When monoclinic TiVS<sub>3</sub> (space group P2<sub>1</sub>/m, #11) is calculated with hybrid DFT (HSE06), the calculated direct band gap is 0.79 eV.
We ran r²SCAN+rVV10 on cubic Rb<sub>4</sub>CePa<sub>3</sub>S<sub>12</sub> (space group Im-3m, #229) and found that its zz component of the Rb electric-field-gradient tensor in its principal axis system is -0.01 ×10²¹ V/m² and its zz component of the Ce electric-field-gradient tensor in its principal axis system is 0.00 ×10²¹ V/m².
When HfZrCu2Ge4 (space group P4mm) is calculated with DFT (r2SCAN), the D(E<sub>F</sub>) is 0.39 per eV per atom.
When orthorhombic MgIn<sub>4</sub>Sn<sub>3</sub> (space group Immm, #71) is calculated with DFT (r2SCAN), the density is 6.60 g cm⁻³.
We ran hybrid DFT (HSE06) on orthorhombic CaFeSi (space group Cmme, #67) and found that its calculated bandgap energy is 0.0 eV.
We ran r²SCAN shifted to the HSE06 gap on monoclinic YAgGe<sub>2</sub>S<sub>6</sub> (space group C2/c, #15) and found that its RI at 589 nm (vibration direction 49° from a) is 2.64, its RI at 589 nm (along b) is 2.65 and its n (λ = 589 nm, E at 32° to c) is 2.73.
When tetragonal LaZn<sub>4</sub>Si<sub>3</sub> (space group P4/mmm, #123) is calculated with DFT (r2SCAN) (remark: metallic, and in good metals electrons carry most of the heat), the K/G is 1.72, the compressional wave velocity is 5.23 km s⁻¹, the transverse wave speed c<sub>T</sub> is 3.00 km s⁻¹, the average speed of sound is 3.33 km s⁻¹, the Debye temperature is 379 K and the κ<sub>L</sub>,min is 0.91 W/mK.
When rhombohedral Sc<sub>3</sub>Hf<sub>4</sub>TiN<sub>8</sub> (space group R-3m, #166) is calculated with DFT (r2SCAN), the magnitude of e²qQ/h at the Ti site is 2.40 MHz and the highest nuclear quadrupole resonance frequency of titanium is 0.515 MHz.
When monoclinic HfGeSe<sub>6</sub> (space group C2/m, #12) is calculated with r²SCAN+rVV10 shifted to the HSE06 gap, the n(589 nm) for E ⊥ bc is 3.16, the RI at 589 nm (along b) is 4.18 and the refractive index along the c axis at 589 nm is 4.40.
We ran DFT (r2SCAN) on SrI2·H2O (space group Pnma) and found that its average QTAIM atomic volume of Sr is 19.9 Å3, its average QTAIM atomic volume of O is 16.5 Å3, its average QTAIM atomic volume of H is 2.5 Å3 and its average QTAIM atomic volume of I is 50.6 Å3.
When tetragonal V<sub>4</sub>MoAl (space group P4/mmm, #123) is calculated with DFT (r2SCAN), the reflectivity (450 nm) is 52 %, the reflectivity (550 nm) is 58 %, the reflectivity (633 nm) is 62 % and the reflectivity (650 nm) is 63 %.
When rhombohedral Y<sub>3</sub>HfRu<sub>4</sub> (space group R-3m, #166) is calculated with DFT (r2SCAN), the zz component of the Hf electric-field-gradient tensor in its principal axis system is -1.14 ×10²¹ V/m², the Hf quadrupolar asymmetry parameter η<sub>Q</sub> is 0.00, the magnitude of e²qQ/h at the Hf site is 92.6 MHz and the highest nuclear quadrupole resonance frequency of hafnium is 19.8 MHz.